Simulation summary

Crystal, Space group, Functional, Lattice constant a [Å], Lattice constant c [Å]
trigonal Ga4SeS3, "P3m1, No. 156", PBE+D3(BJ), 3.652, 15.67